crystal & symmetry & functional & compression modulus [GPa] \\
\hline
InPSSe3 & P1 & PET-OMAD-S (machine-learned potential) & 19 \\
tetragonal Zr2TiRh3 & P4/mmm & PET-OMat-S (machine-learned potential) & 166 \\
orthorhombic ordered Ba0.25Sr0.25Ca0.5S & Cmmm & PET-OMAD-S+D3(BJ) (machine-learned potential) & 60 \\
rhombohedral LaRhH6 & R-3m & SevenNet-0 (machine-learned potential) & 60 \\